First-principles data

Cu2SiS3 (Cmc21), Pd at the Cu position, substitution level 1/12 by r2SCAN+rVV10 -> net spin moment of the cell 1 μB, largest spin moment on one atom 0.415 μB
SrAu2SnS4 (100) (I222), slab thickness = 6.5 Å by DFT (PBEsol) -> electron affinity 3.75 eV
In2AlBSb4 (Cm) by DFT (PBEsol) -> lowest optical phonon at the zone centre (negative if imaginary) 25.80 cm⁻¹
Mg3Ge2 (P43212), Ga at the Ge position, substitution level 1/16 by DFT (PBEsol) -> substitution energy 0.02 eV
MgAg2TeSe4 (Imma), (110) surface, 8.3 Å film by HSE06 hybrid DFT -> theoretical band gap 0.00 eV
Fe10Si (C2/m) by HSE06 hybrid DFT (remark: doubtful: it includes the strain energy of another functional's geometry) -> formation energy -0.07 eV/atom
PbN2S2 (P212121), neutral missing Pb atom, 40-atom supercell, elemental reference states by r2SCAN meta-GGA (remark: doubtful: it includes the strain energy of another functional's geometry) -> formation energy 3.05 eV
rock-salt PbSe (Fm-3m), Hf substituting for Pb, 6.25% Hf by DD-r2SCANH (remark: doubtful: a hybrid seldom loses a moment, so this one has probably kept a false state from its start) -> net spin moment of the cell 0.000 μB, largest spin moment on one atom 0.000 μB